First-principles data

We ran r2SCAN on Al3Au6La (P1, #1) and found that its imaginary part of the interband dielectric function at 3 eV is 12 and its imaginary part of the interband dielectric function at 5 eV is 5.8.
When GaNiPd (P4/nmm, #129) is calculated with r2SCAN, the imaginary part of the interband dielectric function at 3 eV is 12 and the imaginary part of the interband dielectric function at 5 eV is 8.6.
When Ga9Pd2Y3 (Immm, #71) is calculated with r2SCAN, the imaginary part of the interband dielectric function at 0.5 eV is 65, the imaginary part of the interband dielectric function at 0.75 eV is 42, the imaginary part of the interband dielectric function at 1 eV is 32, the imaginary part of the interband dielectric function at 1.25 eV is 36, the imaginary part of the interband dielectric function at 1.5 eV is 33 and the imaginary part of the interband dielectric function at 2 eV is 33.
When Ag4SiTe5 (I4, #79) is calculated with r2SCAN+rVV10, the imaginary part of the interband dielectric function at 3 eV is 10 and the imaginary part of the interband dielectric function at 5 eV is 6.7.
We ran r2SCAN on Cu2MgPd6 (P42/mnm, #136) and found that its imaginary part of the interband dielectric function at 0.5 eV is 105, its imaginary part of the interband dielectric function at 0.75 eV is 57, its imaginary part of the interband dielectric function at 1 eV is 38, its imaginary part of the interband dielectric function at 1.25 eV is 31, its imaginary part of the interband dielectric function at 1.5 eV is 24 and its imaginary part of the interband dielectric function at 2 eV is 16.
We ran r2SCAN on Hf4NiPt (I422, #97) and found that its imaginary part of the interband dielectric function at 3 eV is 12 and its imaginary part of the interband dielectric function at 5 eV is 7.3.
When AlNiRuSc (F-43m, #216) is calculated with r2SCAN, the imaginary part of the interband dielectric function at 0.5 eV is 107, the imaginary part of the interband dielectric function at 0.75 eV is 76, the imaginary part of the interband dielectric function at 1 eV is 43, the imaginary part of the interband dielectric function at 1.25 eV is 26, the imaginary part of the interband dielectric function at 1.5 eV is 15 and the imaginary part of the interband dielectric function at 2 eV is 13.
We ran r2SCAN on LuIr2 (Fd-3m) and found that its imaginary part of the interband dielectric function at 3 eV is 14 and its imaginary part of the interband dielectric function at 5 eV is 7.1.
When HSi3Y5 (P63/mcm, #193) is calculated with r2SCAN, the imaginary part of the interband dielectric function at 0.5 eV is 28, the imaginary part of the interband dielectric function at 0.75 eV is 23, the imaginary part of the interband dielectric function at 1 eV is 18, the imaginary part of the interband dielectric function at 1.25 eV is 15, the imaginary part of the interband dielectric function at 1.5 eV is 17 and the imaginary part of the interband dielectric function at 2 eV is 14.
When tungsten diarsenide (WAs2) (C2/m, #12) is calculated with r2SCAN, the imaginary part of the interband dielectric function at 3 eV is 18 and the imaginary part of the interband dielectric function at 5 eV is 20.
We ran r2SCAN on AlCuYb (P-62m, #189) and found that its imaginary part of the interband dielectric function at 0.5 eV is 81, its imaginary part of the interband dielectric function at 0.75 eV is 76, its imaginary part of the interband dielectric function at 1 eV is 41, its imaginary part of the interband dielectric function at 1.25 eV is 25, its imaginary part of the interband dielectric function at 1.5 eV is 19 and its imaginary part of the interband dielectric function at 2 eV is 15.
When CuIr3Si4Y2 (P-4m2, #115) is calculated with r2SCAN, the imaginary part of the interband dielectric function at 3 eV is 7.3 and the imaginary part of the interband dielectric function at 5 eV is 8.2.
We ran r2SCAN on CrSb2Sc6 (P-62m, #189) and found that its imaginary part of the interband dielectric function at 3 eV is 11 and its imaginary part of the interband dielectric function at 5 eV is 7.8.
We ran r2SCAN on Cu4S2SeTe (I-4, #82) and found that its imaginary part of the interband dielectric function at 0.5 eV is 77, its imaginary part of the interband dielectric function at 0.75 eV is 31, its imaginary part of the interband dielectric function at 1 eV is 11, its imaginary part of the interband dielectric function at 1.25 eV is 5.4, its imaginary part of the interband dielectric function at 1.5 eV is 3.0 and its imaginary part of the interband dielectric function at 2 eV is 1.4.
We ran r2SCAN+rVV10 on AsBi3Te4Y8 (R-3m, #166) and found that its imaginary part of the interband dielectric function at 3 eV is 8.8 and its imaginary part of the interband dielectric function at 5 eV is 10.
We ran r2SCAN on Mg2AgSn (P4/mmm) and found that its imaginary part of the interband dielectric function at 0.5 eV is 121, its imaginary part of the interband dielectric function at 0.75 eV is 47, its imaginary part of the interband dielectric function at 1 eV is 27, its imaginary part of the interband dielectric function at 1.25 eV is 14, its imaginary part of the interband dielectric function at 1.5 eV is 11 and its imaginary part of the interband dielectric function at 2 eV is 17.